First-principles data

Crystal  Space group  Theory  Magnetic moment per atom [Bohr magnetons per atom]
Y2PtSi3  Fmmm, #69  DFT-r2SCAN  0.00
BaCd2Sb2  I4/mmm, #139  r²SCAN+rVV10  0.00
Pd2I5Br  C2  r²SCAN+rVV10  0.00
BaAu2  Fm-3m, #225  r²SCAN+rVV10  0.00